Simulation summary

PdO (palladium oxide) [P6_3mc, #186] by r2SCAN (remark: doubtful: a missing or small moment may come from starting with too little spin, or none) => energy relative to the P42/mmc phase 567.4 meV atom⁻¹
rock-salt zinc oxide, initially in the B1 phase by MACE-MPA-0 (machine-learned potential) => energy relative to the P42/mmc phase -151.0 meV atom⁻¹